tetragonal InSn<sub>2</sub>Sb(001) slab (I-42d, No. 122)
functional: r²SCAN+rVV10
surface formation energy: 0.58 J/m^2

monoclinic Ba<sub>2</sub>GeSb<sub>2</sub>(101) slab (P2<sub>1</sub>/c, No. 14)
functional: r²SCAN+rVV10
surface formation energy: 0.58 J/m^2

SnHgAg$_2$Te$_4$ (101) (I$\bar{4}$)
functional: r²SCAN+rVV10
surface formation energy: 0.35 J/m^2

trigonal Hf<sub>2</sub>Zr<sub>6</sub>N(10-11) slab (P-3m1, No. 164)
functional: DFT (r2SCAN)
surface formation energy: 2.01 J/m^2